DFT results

[r2SCAN meta-GGA] Ba6Lu3Cu4InO10Se4 (Cm), (11-1) surface: E_surf = 0.77 J/m²
[r2SCAN meta-GGA] Ba3Sb2Te6(10-14) (R-3c, No. 167): E_surf = 0.23 J/m²
[r2SCAN meta-GGA] NaY2S3(0001) (P6_3/mmc, No. 194): E_surf = 0.53 J/m²
[r2SCAN meta-GGA] Li2ZnSnSe2S2(010) (Pc, No. 7): E_surf = 0.30 J/m²
[r2SCAN meta-GGA] Sc4SeS2(10-17) (R-3m, No. 166): E_surf = 0.72 J/m²
[r²SCAN+rVV10] Sr7Ge2Te3(20-1) (C2/m, No. 12) (remark: perhaps lowered by a distortion): E_surf = 0.59 J/m²
[r2SCAN meta-GGA] Ti8Ge16O47Se (P1), (100) surface: E_surf = 0.60 J/m²
[r²SCAN+rVV10] MgSnSe2 (Pnma), (015) surface: E_surf = 0.41 J/m²
[DFT-LDA] Ta6Ga2Ge9As (C2), (110) surface: E_surf = 1.84 J/m²
[r2SCAN meta-GGA] Sb2SiO5(110) (Cmc2_1, No. 36): E_surf = 0.04 J/m²
[r2SCAN meta-GGA] SrLaNiCu2 (Cmcm), (131) surface, no spin: E_surf = 0.74 J/m²
[r2SCAN meta-GGA] Ni4IrB3 (I4/mcm), (101) surface, no spin (remark: perhaps lowered by a distortion): E_surf = 1.73 J/m²
[DFT (PBEsol)] La3Ge2(0001) (R-3, No. 148): E_surf = 0.80 J/m²
[r²SCAN+rVV10] barium aluminate (BaAl2O4) (P6_322, No. 182), (0001) slab: E_surf = 1.38 J/m²
[r2SCAN meta-GGA] ThHfO4(12-1) (C2/c, No. 15): E_surf = 1.09 J/m²
[r²SCAN+rVV10] ordered Sn0.5Si0.5Se2(110) (I-4, No. 82): E_surf = 0.48 J/m²